According to r2SCAN ΔSCF on r2SCAN+rVV10 geometries, a surface Mo atom (bonded to 10 Mo, and to Mo of the adsorbate; 0.1 Å above the adsorbate-free surface's top heavy atom) beside intact adsorbed Mo(C6H6)2 on pristine Mo(110) (areal coverage of 0.89 per square nanometer) (remark: its lab check passed, but had no case like this; partly dissociated, with a bond stretched by over 18%) has a Mo 3d5/2 BE (vs. EF, one-point calibration to experiment) of 227.71 eV, a Mo 3d5/2 chemical shift referenced to the substrate's own Mo 3d5/2 line of -0.18 eV, a Mo 3d5/2 BE shift from the substrate line (initial-state part only) of -0.15 eV and a final-state relaxation term in BE(Mo 3d5/2) − BE(substrate Mo 3d5/2) of -0.03 eV.